Calculated properties

Calculations on NbTi5 [No. 47] (-2.4% biaxial strain in the (010) plane) with PBE yield an a-axis length of 2.878 Å, a b-axis lattice constant of 4.155 Å, a unit cell dimension c of 8.742 Å, a density of 5.277 g/cc, a mean nearest-neighbour (NN) spacing of 2.877 Å and a shortest Ti nearest-neighbour distance of 2.876 Å.